Simulation summary

| formula | symmetry | case | method | remark | result |
|---|---|---|---|---|---|
| reaction AlH3(N(CH3)3)* → AlH3* + N(CH3)3* on Ru(0001) precovered with 13.8 Al per nm² | - | lateral cell area: 1.02 nm² | harmonic transition-state theory on rev-vdW-DF2 | this method missed its lab check on clean surfaces' barriers; an adsorbed state may be short-lived; the surface itself rearranges; no saddle, as the path falls straight to the products; may be too fast, as any rise to the separated fragments isn't counted | 200 °C forward rate constant, log10(k/s⁻¹) 12.5; 300 °C forward rate constant, log10(k/s⁻¹) 12.4; 400 °C forward rate constant, log10(k/s⁻¹) 12.4 |
| 5-layer stack of WSe2 in AbA BcB CaC AcA BaB stacking | - | sites labeled bottom to top, uppercase for anions and lowercase for cations | LDA | not checked against measurements | V_2 − V_1 (mean electrostatic potential at each layer's atoms, layers numbered from the bottom) -52.2 mV; V_3 − V_2 (mean electrostatic potential at each layer's atoms, layers numbered from the bottom) -64.3 mV; V_4 − V_3 (mean electrostatic potential at each layer's atoms, layers numbered from the bottom) 0.2 mV; V_5 − V_4 (mean electrostatic potential at each layer's atoms, layers numbered from the bottom) 50.8 mV |
| a-SiO2 surface, OH coverage 4.1 nm⁻² | - | etch step (*O)3SiF + HF(g) → (*O)2SiF2 + *OH (HF breaking the Si-O back bond), Si site with initial d(Si–F) = 1.59 Å and d(Si–O) = 1.60, 1.63, 1.63 Å, 1.45 nm² supercell | transition-state theory on ωB97M-V//r2SCAN+rVV10 with a CCSD(T) cluster correction | r2SCAN+rVV10 missed its lab check on barriers; one patch of a glass that a learned potential made; one site of one small amorphous model; the reference surface relaxed to a lower form; the surface is metastable, as it has a lower form | log10(rate/s⁻¹) per free site, from the gas at 1 Torr and 25 °C -11.0; log10(rate/s⁻¹) per free site, from the gas at 1 Torr and 250 °C -5.2; log10(rate/s⁻¹) per free site, from the gas at 1 Torr and 600 °C -2.0; log10 of the rate constant (s⁻¹) from the adsorbed state at 25 °C -8.8; log10 of the rate constant (s⁻¹) from the adsorbed state at 250 °C 0.2; log10 of the rate constant (s⁻¹) from the adsorbed state at 600 °C 5.0 |
| aqueous [VF3(H2O)3] | - | octahedral, triplet | ωB97M-V/SMD//B3LYP-D4 with no outer waters | - | smallest Wiberg bond order among the V–F bonds 0.54; largest WBI among the V–F bonds 0.60; lowest Wiberg index between vanadium and an aqua ligand 0.23; highest WBI among the V–H2O bonds 0.28 |
| nickel monosilicide (NiSi) | Pnma | (101) surface, outer planes as cut: Ni/Ni/Ni/Ni at depths of 0.0/0.1/1.4/1.5 Å, axes: 5.2 × 3.4 × 5.6 Å | rev-vdW-DF2 | not checked against measurements | E_surf (at mid-range chemical potentials) 3.60 J/m^2; E_surf (Si-poor limit) 3.38 J/m^2; E_surf (Si-rich limit) 3.83 J/m^2 |
| amorphous HfO2 with 6.7 OH groups per square nanometer | - | reaction O-H* + ZrCl4 → O-ZrCl3* + HCl (first ligand exchange), lateral cell area of 1.19 nm² | transition-state theory on r2SCAN+rVV10 | this method missed its lab check on barriers; one patch of a glass that a learned potential made; the saddle may be that of another motion | log10 of the rate constant in s⁻¹ from the adsorbed state at 100 °C -2.9; log10 of the rate constant in s⁻¹ from the adsorbed state at 200 °C 0.6; log10 of the rate constant in s⁻¹ from the adsorbed state at 300 °C 3.0; log10 of the rate constant in s⁻¹ from the adsorbed state at 400 °C 4.6 |
| amorphous Al2O3 with 7.2 OH per nm² | - | reaction O-H* + SiMe2(C2H4CF3)(NMe2) → O-SiMe2(C2H4CF3)* + HNMe2 (SiMe2(C2H4CF3)(NMe2) = (dimethylamino)dimethyl(3,3,3-trifluoropropyl)silane), 1.11 nm² cell, gas at 10 Pa | transition-state theory on r2SCAN+rVV10 | this method missed its lab check on sticking probabilities; a higher saddle may lie on the way; one patch of a glass that a learned potential made; the saddle covers only part of the step; the slab has a lower form | Arrhenius parameter E_a for the rate constant from the adsorbed state at 250 °C 0.80 eV; log10 of the pre-exponential factor for the reaction from the adsorbed state in s⁻¹ at 250 °C 11.5; log10 of the forward rate constant from the adsorbed state (s⁻¹) at 250 °C 3.7; common logarithm of the rate coefficient for the reverse process (per second) at 250 °C 12.4; log10 of the reactive sticking coefficient at 250 °C -4.8 |
| V_O near the a-Al2O3/a-InGa3Zn2O8 interface | - | 1.3 Å into the amorphous Al2O3 from interface 2, total charge 0, reaction: the O vacancy + H2 → 2 H on its cations | HSE06 | one path at one site in one model; not checked against measurements | E_IS relative to neutral site + H2(g) 1.12 eV; transition-state energy, E_TS, with the bare neutral site and H2 in the gas phase as the energy zero 1.43 eV; energy change from the isolated neutral site and gaseous H2 to the final state -0.22 eV |
| gaseous C9H27PSi3 (SMILES C[Si](C)(C)P([Si](C)(C)C)[Si](C)(C)C) | - | from the crystal with space group P21/c, 4 formula units per primitive cell | rev-vdW-DF2 | - | dipole moment 1.15 D; lowest harmonic frequency ω_min 58 cm-1; mean Si-P bond length 2.266 Å; mean Si-C bond length 1.887 Å |
| F-adsorbed Mo(110) (θ = 28.6 F/nm², initially adsorbate-free surface) | - | A = 0.84 nm² per surface cell | r2SCAN+rVV10 | a rebuilt layer, which a real surface needn't reach | mean net atomic charge (Bader) of added F with 2 Mo neighbors -0.68 e; mean F-Mo bond length for added F bonded to 2 Mo 2.053 Å |
| planar-constrained hexagonal h-Al0.75Sc0.25N with 2.08% of the cations replaced by Lu | - | no applied stress, one SQS realization with cell contents Al35Sc12LuN48 | HSE06 on r2SCAN+rVV10 geometries | this method missed its lab check | computed band gap (counting any defect levels) 3.01 eV |
| the gas-phase reaction [Y(OSiMe3)3]2 → 2 Y(OSiMe3)3 | - | - | r2SCAN-D4//PBE0-D3(BJ) | not checked against measurements | dissociation enthalpy (T = 298 K) 305.2 kJ mol⁻¹ |
| gaseous BFCl2 | - | name: dichlorofluoroborane | ωB97M-V//ωB97X-D3(BJ) | not checked against measurements | EA_adiab 0.08 eV; anion vertical detachment energy 1.59 eV |
| the gas-phase oxidative addition RuH2(PF3)3 + H2 → RuH4(PF3)3 | - | - | ωB97X-D3(BJ) | - | Hirshfeld charge of Ru in the first reactant 0.06 e; r_H–H (reacting bond, reactant 2) 0.76 Å; Mayer bond order of the reactive hydrogen–hydrogen bond in reactant 2 1.00 |
| pair of neutral Se and Re atoms in vacuum | - | for the lowest-energy unrestricted determinant found | scalar-relativistic r2SCAN | - | ⟨S²⟩ value at R = 0.35 Å 0.76; ⟨S²⟩ value at R = 0.4 Å 3.75; ⟨S²⟩ value at R = 0.45 Å 3.75; ⟨S²⟩ value at R = 0.5 Å 0.77; ⟨S²⟩ value at R = 0.6 Å 0.76; ⟨S²⟩ value at R = 0.7 Å 0.76 |
| tungsten disilicide (WSi2) | I4/mmm | neutral W vacancy, chemical potentials bounded by the elemental phases or spontaneous vacancy formation, competing compounds not considered | r²SCAN | not checked against measurements; may not be converged with the cell's size | formation energy under W-rich conditions 3.25 eV; formation energy under Si-rich conditions 2.31 eV |